Calculated properties

r2SCAN+rVV10 run on HfSi3S8 (space group P21) finished: density = 3.10 g/cm³, energy relative to competing phases = 22 meV atom⁻¹, E_coh per atom = 4.81 eV atom⁻¹
r²SCAN run on ScZr3Ru4Te4 (space group P-43m, cubic) finished: density = 8.23 g/cm³, energy relative to competing phases = 91 meV atom⁻¹, E_coh per atom = 5.40 eV atom⁻¹, DOS at the Fermi level = 0.77 per eV per atom
r²SCAN run on TiAl2Ge (space group Pmma, orthorhombic) finished: density = 4.55 g/cm³, energy relative to competing phases = 141 meV atom⁻¹, E_coh per atom = 4.20 eV atom⁻¹, DOS at the Fermi level = 0.44 per eV per atom
r²SCAN run on Ti6Ge5 (space group Ibam, orthorhombic) finished: density = 6.19 g/cm³, E_coh per atom = 5.03 eV atom⁻¹, DOS at the Fermi level = 0.853 per eV per atom